Calculated properties

compound; space group; system; method; remark; result
HfO2(-111) (monoclinic, clean surface); -; "surface O atom (bonded to Hf, and to Cl of the adsorbate; 1.2 Å above the adsorbate-free surface's top heavy atom) beside reacted ClF3 (split into ClF (on O) and 2 × F (on Hf)), surface concentration Γ = 0.76 nm⁻²"; r2SCAN on r2SCAN+rVV10 geometries; "other products may be lower; less sure, as electrons probably drifted into a level that the hole pulls down"; Bader charge of O (with the core hole, counting its charge) -0.52 e
alpha-quartz SiO2; P3_221, No. 154; As(Si)–H(i), defect charge of 0; r2SCAN meta-GGA; -; "Bader charge of O (mean over 2 atoms 4.3 Å from the defect's centre) -1.62 e; Bader charge of O (one atom 4.4 Å from the defect's centre) -1.62 e"